Simulation summary

At the hybrid DFT (HSE06) level, RuPS (P21/c) shows a shortest distance between two atoms of 2.206 Å. According to DFT (r2SCAN), Ca2MnBiO6 (C2/m) (remark: not the ground state) has a shortest distance between two atoms of 1.909 Å.